Computed values

| Formula | Space group | System | Theory | Substitutional energy [eV] |
|---|---|---|---|---|
| CuInF$_4$ | C2/m | germanium atom occupying an indium lattice site, substituted fraction x = 1/5 | MACE-MPA-0 (machine-learned potential) | 0.82 |